Calculated properties

## rock salt indium(III) nitride (No. 225), +1% uniaxial strain along [111]
TM results
calculated electronic band gap: 0.00 eV
measured: unstrained InN (P63mc): band gap 0.69 eV